bare amorphous Al₂O₃ substrate, surface Al atom (bonded to 4 O, and to O of the adsorbate; 1.1 Å below the adsorbate-free surface's top heavy atom) beside intact adsorbed MeOH, adsorbed at a surface density of 0.90 × 10¹⁴ per cm²
functional: r²SCAN ΔSCF on r²SCAN+rVV10 geometries
remark: one small patch, and a learned potential made the glass; its calibration, in a metal, may not carry over; at best metastable, as a reacted form is lower
core-level Al 2p3/2 binding energy (from the vacuum level of the adsorbate-free surface, calibrated to one measured line): 80.43 eV

adsorbate-free Al(111), surface Al atom (bonded to 5 Al, and to O and C of the adsorbate; 0.4 Å above the adsorbate-free surface's top heavy atom) beside reacted Mo(CO)6 (split into C6MoO5 (on Al) and O (on Al)), adsorbed at a surface density of 0.91 × 10¹⁴ per cm²
functional: RPBE ΔSCF on r²SCAN+rVV10 geometries
remark: its lab check passed, but had no case like this; other products may be lower
core-level Al 2p3/2 binding energy (from the Fermi level, calibrated to one measured line): 72.89 eV
core-level Al 2p3/2 binding-energy shift (relative to the substrate's own line): 0.25 eV

bare AlN(10-10), surface Al atom (bonded to 4 N, and to Ga of the adsorbate; 1.0 Å below the adsorbate-free surface's top heavy atom) beside reacted GaEt3 (split into C4H10Ga (on Al and N) and C2H5 (on Al)), coverage 1.08 per nm²
functional: r²SCAN ΔSCF on r²SCAN+rVV10 geometries
remark: its lab check passed, but had no case like this; its calibration, in a metal, may not carry over; other products may be lower
core-level Al 2p3/2 binding energy (from the vacuum level of the adsorbate-free surface, calibrated to one measured line): 77.76 eV

Br-covered Si(100)-p(2×1) with all dimers doubly occupied (one Br per dimer Si), Al atom (in CH3AlCl; bonded to C and Cl, and to Br of the surface) of reacted AlMe2Cl (split into CH3AlBrCl (with Br from the slab, with no bond to the surface) and CH3 (on Si)), adsorbed at a surface density of 0.85 × 10¹⁴ per cm²
functional: HSE06 ΔSCF on r²SCAN+rVV10 geometries
remark: its lab check passed, but had no case like this; its calibration, in a metal, may not carry over; other products may be lower
core-level Al 2p3/2 binding energy (from the vacuum level of the adsorbate-free surface, calibrated to one measured line): 79.57 eV